First-principles data

compound & symmetry & system & method & remark & result \\
\hline
Si$_{3}$Ge$_{2}$Sn & Imm2 & - & GGA-PBEsol & - & Hill shear modulus 48.40 GPa; E$_{Hill}$ 119.0 GPa; Poisson's ratio ν$_{H}$ in the Hill approximation 0.230; empirical-model Hv 7.308 GPa; longitudinal wave speed c$_{L}$ in a polycrystal 5.747 km/s \\
Zn$_{2}$PBr & R3m & - & DFT-LDA & - & ΔE$_{f}$ -0.5 eV per atom \\
ordered HfS0.5Se0.5Te & No. 8 & As_S center, 1 of 6 replaced & PBE+D3(BJ) & - & electronic DOS in a window of about ±0.4 eV centered on the Fermi energy 0.202 states/eV per atom \\
WSiC$_{2}$ & R3m & (11-20)-oriented surface, t$_{film}$ = 6.2 Å & GGA-PBEsol & - & average distance from each atom to its closest neighbor 1.876 Å; slab thickness between the outermost nuclei 4.885 Å; minimum atomic pair distance r$_{min}$ 1.798 Å \\
HfZrO$_{3}$S & Pmm2 & neutral Hf$_\text{Zr}$, 24-atom simulation cell & GGA-PBEsol & - & calculated width of the largest electronic gap close to E$_{F}$ 1.978 eV; calculated HOMO-LUMO gap 1.978 eV \\
Pt$_{6}$SiGe$_{3}$ & C2/m & - & PET-OMat-S (machine-learned potential) & - & ΔE$_{f}$ -0.5 eV per atom \\
SiO$_{2}$ & I-4 & (110)-oriented surface, t$_{film}$ = 12.5 Å & GGA-PBE & - & average distance from each atom to its closest neighbor 1.606 Å; slab thickness between the outermost nuclei 11.91 Å; minimum atomic pair distance r$_{min}$ 1.523 Å \\
Li & P-3m1 & Ag substituting for Li, 1 in 72 & r2SCAN meta-GGA & doubtful: it includes the strain energy of another functional's geometry & ΔE$_{sub}$ -0.4 eV \\